First-principles data

DFT-HSE06 gives Ca6Ge5N2 (space group Pmmn) a calculated VBM–CBM gap of 0.00 eV.
DFT-r2SCAN predicts that CsKIrF6 (space group P312, #149) has a calculated VBM–CBM gap of 0.58 eV.
DFT-HSE06 predicts that Y3MnS6 (space group Cmc21, #36) has a calculated VBM–CBM gap of 0.83 eV.
DFT-HSE06 predicts that SrCa7Mn7TiO24 (space group R3m) has a calculated VBM–CBM gap of 1.98 eV.
DFT-r2SCAN gives SrAu10Sn (space group Pmmm) a calculated VBM–CBM gap of 0.00 eV.
DFT-HSE06 gives CaMg(TeO3)2 (space group C2/c, #15) a calculated VBM–CBM gap of 4.41 eV.
DFT-r2SCAN gives Pd2CuAu2 (space group C2/m) a calculated VBM–CBM gap of 0.00 eV.
DFT-HSE06 gives BaCa6V4O17 (space group R-3m, #166) a calculated VBM–CBM gap of 4.08 eV.
DFT-HSE06 gives BaSrGeS4 (space group P21/m, #11) a calculated VBM–CBM gap of 3.54 eV.
DFT-HSE06 predicts that TlCu2SnF8 (space group P-1, #2) has a calculated VBM–CBM gap of 0.52 eV.
DFT-HSE06 predicts that Gd2Si2O7 (gadolinium pyrosilicate) (space group C2/m, #12) has a calculated VBM–CBM gap of 6.39 eV.
DFT-r2SCAN gives ZrFeIrIn (space group F-43m, #216) a calculated VBM–CBM gap of 0.00 eV.
DFT-HSE06 gives CsNa2Ca2F7 (space group I4/mmm, #139) a calculated VBM–CBM gap of 8.75 eV.
DFT-HSE06 predicts that CaAgF4 (space group I4/mcm) has a calculated VBM–CBM gap of 3.20 eV.
DFT-HSE06 predicts that Na2Ag2CdCl6 (space group C2/m, #12) has a calculated VBM–CBM gap of 3.78 eV.
r2SCAN+rVV10 predicts that ordered Rb0.5Li1.5Te (space group C2/m, #12) has a calculated VBM–CBM gap of 2.89 eV.
DFT-HSE06 predicts that Na2GdTbO4 (space group I-4m2, #119) (remark: 4f levels left out) has a calculated VBM–CBM gap of 5.52 eV.
DFT-r2SCAN gives Ba3Zn4Ge4 (space group Immm, #71) a calculated VBM–CBM gap of 0.00 eV.
DFT-HSE06 gives La2Co2Ge2C (space group C2/m) a calculated VBM–CBM gap of 0.00 eV.
DFT-r2SCAN predicts that Pd3Ge (space group I4/mcm, #140) has a calculated VBM–CBM gap of 0.00 eV.
DFT-HSE06 predicts that Ag8TeSe2 (space group Cm, #8) has a calculated VBM–CBM gap of 0.00 eV.
DFT-HSE06 predicts that Ba2PtNpO6 (space group C2/m) has a calculated VBM–CBM gap of 2.06 eV.
DFT-HSE06 gives Fr2LiBiI6 (space group Fm-3m, #225) a calculated VBM–CBM gap of 2.79 eV.
GW (G0W0 from r2SCAN) predicts that SrIn2P2 (space group P63/mmc, #194) has a calculated VBM–CBM gap of 1.12 eV.